HSE06 hybrid DFT gives TiTaC2 in #160 a lowest optical phonon at the zone centre (negative if imaginary) of 186.1 cm⁻¹.
TASK predicts that FeB-type hafnium monosilicide (+1.5% biaxial strain in the (100) plane, other dimensions held) has a density of states within about 0.2 eV of the Fermi level of 0.189 states/eV per atom.
BEEF-vdW gives Li2MgZnN2 in #160 an energy of formation of -0.47 eV/atom.
PET-OMat-S (machine-learned potential) predicts that LiNi3 in #221 has a highest zone-centre vibration of the computed cell of 481.0 cm⁻¹.